DFT results

Crystal & Space group & Case & Functional & Remark & Result \\
\hline
wurtzite GaN & P63mc & Ca on Ga's site next to Cd on Ga's site, charge +1, spin 3/2, about C1 symmetry, nucleus: N with 3 Ga at 1.96 to 1.98 Å and 1 Ca at 2.26 Å, with the most spin & DD-PBE0 on HSE06 geometries & a state with opposed spins is lower; the ground state is unsure & isotropic hyperfine parameter A$_{iso}$ of ¹⁴N 8.16 MHz; nitrogen-14 anisotropic hyperfine parameter (A∥ − a)/2 11.2 MHz; e²Qq/h (¹⁴N) 3.50 MHz; Voronoi atomic spin population ρ 0.705 electrons \\
wurtzite AlN & P63mc & Zn on Al's site next to Zr on Al's site, charge +1, spin 1/2, about Cs symmetry, nucleus: N with 3 Al at 1.85 to 1.88 Å and 1 Zn at 1.96 Å, 3.3 Å from the atom with the most spin, mean of 2 alike & HSE06 & - & isotropic hyperfine parameter A$_{iso}$ of ¹⁴N 2.24 MHz; nitrogen-14 anisotropic hyperfine parameter (A∥ − a)/2 3.01 MHz; e²Qq/h (¹⁴N) 1.05 MHz; EFG asymmetry (V$_{xx}$ − V$_{yy}$)/V$_{zz}$ 0.40; Voronoi atomic spin population ρ 0.055 electrons; l = 0 projected spin population in the atom's PAW sphere 0.002 electrons \\
h-boron nitride & P6$_3$/mmc & C atom occupying a B lattice site next to a Mg atom occupying a B lattice site, at the measured lattice, charge +1, spin 1/2, about C1 symmetry, nucleus: N with 3 B at 1.45 to 1.46 Å, 2.41 Å from the atom with the most spin & DD-PBE0 on HSE06 geometries & - & isotropic hyperfine parameter A$_{iso}$ of ¹⁴N 7.51 MHz; nitrogen-14 anisotropic hyperfine parameter (A∥ − a)/2 2.36 MHz; Voronoi atomic spin population ρ 0.037 electrons \\